| formula | case | method | remark | shortest bond length O-Hf [Å] | longest bond length O-Hf [Å] | bond length O-Hf (to the adsorbate) [Å] |
|---|---|---|---|---|---|---|
| amorphous HfO2 with 6.7 OH per nm² | surface O atom (bonded to 2 Hf, and to Hf of the adsorbate; 2.2 Å below the adsorbate-free surface's top heavy atom) beside the adsorbed product of the step O-H* + O-Hf(NMe2)3* → (O)2Hf(NMe2)2* + HNMe2 (earlier: Hf(NMe2)4 binds at O-H and loses NMe2 as HNMe2), coverage 0.84 per nm² | r2SCAN+rVV10 | one small patch, and a learned potential made the glass; the product may have lower forms | 1.96 | 2.01 | 2.33 |